Calculations on HfTiFeIr (space group F-43m) with DFT-PBEsol yield a magnetic moment of 0.22 μ_B/atom. With vdW-DF2, we obtain for Ti5Al2CN2 (space group R-3m) a mean density of states in a window of roughly ±0.4 eV centred on EF of 0.466 states/eV per atom. Calculations on CaPtGa (space group P-6m2) with HISS yield a calculated bandgap of 0.00 eV. Calculations on the (100) face of Ca6AuAg (space group I4/mmm) (13.0 Å slab) with DFT-HSE06 yield an electron work function of 2.85 eV. With DFT-HSE06, we obtain for Zn2STe (space group P3m1) a calculated maximum bandgap in the neighbourhood of the Fermi energy of 1.291 eV and a calculated HOMO-LUMO energy gap ΔEHL of 1.291 eV. Experimentally, ZnS0.5Te0.5 (alloy) has a band gap of 2.36 eV. Calculations on the (100) surface of EuZn2Sn2 (space group P4/nmm) (9.1 Å film) with DFT-r2SCAN yield a surface formation energy of 0.65 J m⁻². Calculations on Hg substituting for Cd in half-Heusler NaCdAs (Hg doping level: 25%) with DFT (LDA) yield a calculated HOMO-LUMO energy gap ΔEHL of 0.000 eV. With BEEF-vdW, we obtain for the (110) face of InGaBi2 (space group I-42d) (9.2 Å slab) a conduction band minimum below the vacuum level of 4.11 eV. With PET-OMAD-S (machine-learned potential), we obtain for the (110) face of V3AsN (space group Cmcm) (5.9 Å slab) a surface formation energy of 2.00 J m⁻². Calculations on the (100) face of V8Ir (space group I4/mmm) (13.3 Å slab) with DFT-HSE06 yield a calculated bandgap of 0.00 eV. Calculations on the (10-10) face of La6ZnBi2 (space group P-62m) (7.5 Å slab) with DFT-HSE06 yield an electron work function of 2.56 eV. With r2SCAN+D3(BJ)-ATM+SOC, we obtain for the (001) face of Ba2P (space group Fd-3m) (13.1 Å slab) an electron work function of 2.26 eV. With DFT-r2SCAN, we obtain for a (110) film of MgTiZn2 (about 9 Å thick, with Ag for the outermost Mg) (remark: doubtful) a mean density of states in a window of roughly ±0.2 eV centred on EF of 0.494 states/eV per atom, a spin polarization around the Fermi energy of 34.86 % and a maximum local spin moment of 1.554 μ_B. With GW (G₀W₀@HSE06), we obtain for Ba2LaTaO6 (space group C2/m) a calculated maximum bandgap in the neighbourhood of the Fermi energy of 5.428 eV and a calculated HOMO-LUMO energy gap ΔEHL of 5.428 eV. Calculations on the (100) surface of HfCo4As2 (space group P42/mnm) (7.0 Å film) with HISS yield a calculated bandgap of 0.00 eV. With MS-B86bl, we obtain for the (100) face of CoPtCu2 (space group I4/mmm) (3.6 Å slab) (remark: doubtful: it includes the strain energy of another functional's geometry) a surface formation energy of 1.81 J m⁻². Calculations on Bi substituting for Te (next to 4 Hg) in Hg4Zn2Se3Te3 (space group Pm) (substituted fraction x = 1/6) with DFT-HSE06 (remark: doubtful) yield a net magnetic moment of the simulation cell (spin only) of 0.250 μ_B and a maximum local spin moment of 0.075 μ_B. Calculations on a neutral Ga vacancy (site 2 of 3) in Ca2Rh3NiGa4 (space group P-4m2) (30 atoms per supercell, pure elements as reference) with DFT-HSE06 (remark: doubtful: it includes the strain energy of another functional's geometry) yield an E_form of 2.19 eV. With MS-PBEl, we obtain for rhombohedral LaFeO3 (space group R-3c) a magnetic moment of 0.91 μ_B/atom. As measured, LaFeO3 (orthorhombic perovskite, Pnma) has a saturation moment per atom of 0.0088 μB (single crystal, in a saturating field, weak ferromagnetic moment of canted antiferromagnet). Calculations on Ga substituting for Sn in AuIn3SnSb (space group Pmm2) (1 in 4) with PET-MAD-S 1.6 (machine-learned potential) yield an energy of substitution of -0.11 eV. With DD-RSH-CAM, we obtain for S substituting for O (5-fold site) in Fr2TlTaO4 (space group Imm2) (S doping level: 3.12%) a calculated maximum bandgap in the neighbourhood of the Fermi energy of 5.853 eV and a calculated HOMO-LUMO energy gap ΔEHL of 5.853 eV. Calculations on As substituting for S (site 2 of 2) in CdHgS2 (space group Pmc2_1) (substituted fraction x = 1/16) with DFT-r2SCAN yield a unit-cell edge length a of 4.160 Å, a cell length b of 7.252 Å, a unit-cell parameter c of 6.858 Å, a mean dopant-site bond length (CN = 4) of 2.566 Å and a volume change per atom of 0.562 %. Calculations on a 2D sheet of W4MoS6Te4 (space group Cm) (thickness of 2 layers) with r2SCAN+D3(BJ) (remark: doubtful) yield an ionization potential of 4.38 eV. Calculations on Cr substituting for Fe (site 4 of 4) in Fe4Co5Ni7 (space group P2/m) (substituted fraction x = 1/8) with DFT-r2SCAN yield a unit-cell edge length a of 5.034 Å, a cell length b of 4.974 Å, a unit-cell parameter c of 6.996 Å, a mean dopant-site bond length (CN = 12) of 2.512 Å and a volume change per atom of 0.396 %. With DFT-PBEsol, we obtain for a thin film exposing the (110) face of LaCu2SnSb (thickness ≈ 9 Å, indexed as {100} in the underlying tetragonal cell, Au substituted for the outermost Cu) a mean nearest-neighbour (NN) spacing of 2.687 Å, a thickness d from the bottommost to the topmost atom of 7.498 Å and a distance from a substituted site to the nearest host atom in the film of 2.717 Å. Calculations on LaYPdCu (space group F-43m) with DFT-r2SCAN yield a mean density of states in a window of roughly ±0.4 eV centred on EF of 0.694 states/eV per atom. Calculations on Mo substituting for Nb in Mg3Nb6O11 (space group P-3m1) (substituted fraction x = 1/12) with vdW-DF-cx (remark: doubtful: it includes the strain energy of another functional's geometry) yield an energy of substitution of 1.35 eV. Calculations on the (10-11) surface of hexagonal La2O3 (space group P-3m1) (8.9 Å film) with DFT-HSE06 yield a mean nearest-neighbour (NN) spacing of 2.281 Å, a geometric slab thickness excluding atomic radii of 7.839 Å and a shortest nearest-neighbor distance of 2.166 Å. With DFT-HSE06, we obtain for the (100) face of HoRu2Si2 (space group I4/mmm) (4.1 Å slab) a mean density of states in a window of roughly ±0.2 eV centred on EF of 0.658 states/eV per atom, a spin polarization around the Fermi energy of -0.53 % and a maximum local spin moment of 4.043 μ_B. Calculations on the (101) face of Nb5Cu (space group P4/mmm) (12.4 Å slab) with DFT-HSE06 yield an electron work function of 3.44 eV. Calculations on the (110) face of Y2TeSe (space group P4mm) (8.7 Å slab) with DFT-HSE06 (remark: doubtful: it includes the strain energy of another functional's geometry) yield a surface formation energy of 0.37 J m⁻². With DFT-PBEsol, we obtain for La2CoAlO6 (space group R-3) a CBM effective mass of 1.47 m₀.